Simulation summary

Crystal, Space group, Method, Result
Ca1 Cu2 O2, #141, r2SCAN+U+rVV10, crystallographic density Dx 5.19 g/cm3; E_compound − E_competing phases 31 meV/atom
Ba1 Cu1 Sb1, #194, r²SCAN, crystallographic density Dx 6.11 g/cm3; E_compound − E_competing phases -19 meV/atom; cohesive energy 3.67 eV/atom; total density of states (TDOS) at EF 0.05 per eV per atom
Al5 Fe6 Ga1, #65, r²SCAN, crystallographic density Dx 5.84 g/cm3; E_compound − E_competing phases -4 meV/atom; cohesive energy 4.30 eV/atom; total density of states (TDOS) at EF 0.22 per eV per atom
Y2Zn17, R-3m, r²SCAN, crystallographic density Dx 7.28 g/cm3; E_compound − E_competing phases -11 meV/atom; cohesive energy 2.03 eV/atom; total density of states (TDOS) at EF 0.21 per eV per atom